Simulation summary

## InAlPBi (P-4m2, #115)
M06-SX results
remark: doubtful: the k-mesh, or the interpolation on it, may be too coarse
computed band gap: 0.19 eV

## CuPbBi (F-43m, #216), at 3 GPa
hybrid DFT (HSE06) results
computed band gap: 0.00 eV